First-principles data

When Ba2PbSrO4 [P4/mmm, no. 123] is calculated with HSE06 (remark: doubtful: the cell and its end members may not have kept one structure), the formation energy referenced to the Pm-3m phases of Ba3SrO4 and Pb3SrO4 is -14.05 meV atom⁻¹.